Computed values

Crystal; Space group; Theory; Result; experiment
GdCd4O10B3; Cm, monoclinic; r2SCAN+D3; "unit-cell edge length a 7.912 Å; cell parameter along the b axis 15.654 Å; c-axis lattice parameter 3.515 Å; beta 100.04 deg"; -
In5CoCe; P4/mmm, tetragonal; PBEsol; "unit-cell edge length a 4.557 Å; c-axis lattice parameter 7.422 Å"; a = 4.601, c = 7.54 Å (tetragonal)